Calculations on Ru2Si3 (space group #60) with r2SCAN meta-GGA yield a rigidity modulus of 128 GPa and a modulus of elasticity of 321 GPa.
With r2SCAN+rVV10, we obtain for In4SbAs3 (space group Cmcm) a formation energy of -0.23 eV per atom.
With an optimally tuned hybrid (PBE-based, with a spin-orbit correction), we obtain for ZnAl2O4 spinel an offset of the lowest direct gap above the band gap, calculated with the optimally tuned hybrid of 0.00 eV.
Calculations on Sr2Al2O5 (space group #46) with HSE06 hybrid DFT yield a cell volume per atom of 12.4 A^3/atom.
With DFT (PBEsol), we obtain for Ni2Ge (space group #11) a calculated density of 8.94 g/cm^3, a decomposition energy (negative if stable) of 31 meV atom⁻¹ and a total density of states (TDOS) at E_F of 0.44 per eV per atom.
Calculations on K4SnSe4 (211) (space group #218) with r2SCAN+rVV10 yield a surface energy γ of 0.40 J/m².
With r2SCAN meta-GGA, we obtain for Pa2GeSe (001) (space group #141) (remark: on (001), next to Pa) a DFT-r2SCAN reaction barrier for H2 dissociation starting from the free molecule and clean surface of 0.1 eV, a r²SCAN barrier height ΔE‡ for dissociating adsorbed H2 of 0.40 eV and a r2SCAN transition-state energy for H2 dissociation of 0.10 eV.
Calculations on Ba8O7(O2) (space group #127) with r2SCAN meta-GGA yield a magnetization M of 0.00 μ_B/atom.